Simulation summary

[r²SCAN] antiperovskite Sc3InN: plasma frequency = 2.96 eV, rms Fermi velocity = 3.54 ×10⁵ m/s, resistivity times mean free path = 19.9 ×10⁻¹⁶ Ω m²